Computed values

formula	case	functional	shorter of the two new Si-Ge bond distances in the product [Å]	final-state Si–Ge bond length (longer of the two bonds formed) [Å]
hydrogen-passivated silicon (110) surface outside the reaction site	reaction SiH2(g) → SiH2* (addition to dangling bonds; the Si atom bridges the two sites) at two bonded surface atoms (bare Ge and bare Ge), cell cross-section 1.25 nm² parallel to the surface	r²SCAN+rVV10	2.35	2.35